At the optB88-vdW level, CS14 (R-3m) shows a me* of 0.52 m0.
According to PBEsol+D3(BJ), C8H10N2 (P21/c) has a me* of 1.63 m0.
At the GGA-PBEsol level, Y3AlO6 (#146) (at 9 GPa) shows a me* of 0.62 m0.
According to HSE, rutile nickelous fluoride (#136) (remark: not the ground state) has a me* of 2.26 m0.
According to r²SCAN, Cs4MgCdSn2 (#12) has a me* of 0.48 m0.
At the GGA-PBEsol level, Zr4Pt4SnGeSi2 (#6) (uniaxial strain ∥ [001]: +2.4%, transverse dimensions constant) (remark: doubtful) shows a me* of 1.08 m0.
According to mTASK, Na2SrSe2 (#164) (+2% biaxial (11-20) strain at constant perpendicular cell length) (remark: doubtful) has a me* of 0.69 m0.
At the GGA-PBEsol level, BaYBS4 (C2/m) shows a me* of 0.62 m0.
At the GGA-PBEsol level, tricalcium divanadate (#5) (at the lattice parameters of Sr3V2O8) shows a me* of 2.44 m0.
At the r²SCAN level, Ag2InAsS4 (#82) (remark: doubtful) shows a me* of 0.56 m0.
According to rSCAN, rubidium azide (#166) has a me* of 0.93 m0.
According to HSE, Cd2SeS (#26) has a me* of 0.14 m0.
At the DFT-LDA level, CaInAlSe4 (#82) ((100) biaxial strain, ε = +1%) shows a me* of 0.28 m0.
According to r²SCAN, PbGe2Se2Te (P3m1) has a me* of 0.22 m0.
According to GGA-PBEsol, In4AlP4Sb (#44) (at 2 GPa) has a me* of 0.07 m0.
According to GGA-PBEsol, Cs6BiSbSe6 (#160) has a me* of 0.54 m0.
At the DFT-LDA level, C7H7ClO4 (#2) (at 1 GPa) (remark: doubtful) shows a me* of 6.52 m0.
At the HSE06+D3 level, C4H5N3O2 (#1) (at 6 GPa) shows a me* of 2.15 m0.
At the mBJ level, IrAsTe (#29) (-0.75% uniaxial deformation along [010]) shows a me* of 0.82 m0.
According to HSE06+D3, C2H7N3O2 (P-1) (+2.4% biaxial strain in the (010) plane) has a me* of 3.20 m0.
According to GLLB-SC, Cs3Rb2CuBiSb (#160) (at 4 GPa) has a me* of 0.52 m0.
According to r²SCAN, double perovskite strontium yttrium tantalate has a me* of 0.78 m0.
At the vdW-DF3-opt1 level, Cu2C2N2TeSe (P3m1) shows a me* of 0.43 m0.
According to r²SCAN, Co2PtSiO4 (#42) has a me* of 2.01 m0.
According to HSE06+D3(BJ), C8H18N4O6 (#14) has a me* of 4.44 m0.
According to r²SCAN, Mg2BiSbN4 (#31) has a me* of 0.59 m0.
According to DFT-LDA, CI3F (#62) (at 3 GPa) (remark: doubtful) has a me* of 1.41 m0.
According to r²SCAN, Cd2HfTiO6 (#146) (-3% uniaxial deformation along [0001]) has a me* of 1.20 m0.
According to HSE06+D3, Sn4HfS4Se6 (#156) (at the lattice parameters of Sn4GeS4Se6) has a me* of 0.43 m0.
At the LAK level, GaAl7Sb2As6 (#6) (remark: doubtful) shows a me* of 0.35 m0.
According to r2SCAN+D3(BJ), Hf2SnS5Se (P3m1) (+3% biaxial strain in the (0001) plane, other dimensions held) has a me* of 0.61 m0.
According to r²SCAN, orthorhombic caesium lead bromide ((010) biaxial strain, ε = -0.5%) has a me* of 0.71 m0.